Calculated properties

| crystal | symmetry | case | theory | remark | binding energy (positive if they attract) (In_Hf(+1) + S_O(+6) → In_Hf–S_O(+7)) [eV] |
|---|---|---|---|---|---|
| monoclinic hafnium oxide | P2₁/c | indium–sulfur complex (In_Hf–S_O) | PBE0 | In_Hf–S_O(+7) may not be converged; the host may rearrange around In_Hf(+1); the host may rearrange around S_O(+6); S_O(+6) may not be converged; a level of In_Hf–S_O may be missing | 1.87 |